Q: What does LAK on r2SCAN geometries give for an O atom (bonded to 1 In, 1 Ga and 2 Zn; 2.76 Å from the defect) at interstitial H (charge -1; as H on metal; nearest metals Zn at 1.6 Å, Zn at 1.7 Å, Ga at 2.8 Å, Zn at 3.3 Å and Ga at 3.3 Å) in amorphous oxide with a metal composition of In:Ga:Zn = 2:1:2 (remark: such values missed their lab check; a learned potential made the glass; usually not the lowest form at this charge)?
A: The ¹⁷O C_Q is 2.89 MHz.

Q: What does LAK on r2SCAN geometries give for an O atom (bonded to 2 In and 2 Zn; 2.63 Å from the defect) at an O vacancy holding two H (charge +2; as one H on metal and a hydroxyl; the missing O was bonded to 2 In, 1 Ga and 1 Zn; nearest metals In at 1.6 Å, Ga at 2.4 Å, In at 2.5 Å, Zn at 2.8 Å and In at 3.7 Å) in amorphous In-Ga-Zn oxide (In:Ga:Zn = 4:1:1) (remark: such values missed their lab check; a learned potential made the glass; the sign means little, as η is near 1)?
A: The ¹⁷O C_Q is -1.26 MHz.

Task: estimate the HSE06 on r2SCAN geometries result for an O atom (bonded to 1 In, 1 Ga and 2 Zn at 1.89 to 2.16 Å) in amorphous InGaZnO4 generated with a cooling rate of 3 K/ps (defect-free, melt-quenched sample 4) (remark: such values missed their lab check; a learned potential made the glass).
Answer: ¹⁷O C_Q -2.72 MHz

Q: What does HSE06 on r2SCAN geometries give for an O atom (bonded to 4 In; 2.83 Å from the defect) (the lower in coupling of 2 such) at an O vacancy holding one H (charge +1; as H on metal; the missing O was bonded to 4 In; nearest metals In at 1.9 Å, In at 2.2 Å, In at 2.3 Å, In at 2.5 Å and In at 3.7 Å) in amorphous In2O3 (remark: such values missed their lab check; a learned potential made the glass)?
A: The ¹⁷O C_Q is 2.01 MHz.

Task: estimate the r2SCAN result for an O atom (neighbours Ga at 1.81 Å (which has 4 O), Ga at 1.84 Å (4 O), In at 2.20 Å (6 O); 2.38 Å from the defect) at interstitial H (charge -1; as H on metal; nearest metals In at 1.7 Å, Ga at 2.5 Å, Ga at 2.6 Å, Ga at 3.3 Å and Ga at 3.3 Å) in amorphous In-Ga-Zn oxide (In:Ga:Zn = 2:2:1) (remark: such values missed their lab check; a learned potential made the glass; the structure isn't a minimum in HSE06; usually not the lowest form at this charge).
Answer: ¹⁷O C_Q 5.90 MHz and quadrupole asymmetry parameter η 0.45

Task: estimate the r2SCAN result for an O atom (bonded to 1 In and 2 Zn; to 1 In and 3 Zn without the defect; 2.29 Å from the defect) at interstitial H (charge -1; as a hydroxyl; nearest metals Zn at 2.4 Å, Zn at 2.5 Å, In at 2.5 Å, Zn at 2.5 Å and In at 2.9 Å) in amorphous oxide with a metal composition of In:Ga:Zn = 5:1:6 (remark: such values missed their lab check; a learned potential made the glass; metals trap two of the electrons, and in HSE06 such forms are almost never as stable as charge +1; includes a lasting rearrangement of the glass).
Answer: ¹⁷O C_Q 3.48 MHz and quadrupole asymmetry parameter η 0.61

Task: estimate the r2SCAN result for an O atom (bonded to 2 In and 2 Zn; 2.92 Å from the defect) at an O vacancy holding two H (charge +2; as one H on metal and a hydroxyl; the missing O was bonded to 3 In and 1 Zn; nearest metals Zn at 2.1 Å, In at 2.1 Å, In at 2.2 Å, In at 2.7 Å and Zn at 2.8 Å) in amorphous ternary oxide containing indium and zinc in a mole ratio of 1 to 3 (remark: such values missed their lab check; a learned potential made the glass).
Answer: ¹⁷O C_Q 3.02 MHz and quadrupole asymmetry parameter η 0.84

Task: estimate the HSE06 on r2SCAN geometries result for an O atom (bonded to 3 Ga at 1.86 to 1.88 Å) in amorphous oxide with a metal composition of In:Ga:Zn = 3:2:1 (defect-free, melt-quenched sample 2) (remark: such values missed their lab check; a learned potential made the glass).
Answer: ¹⁷O C_Q 4.35 MHz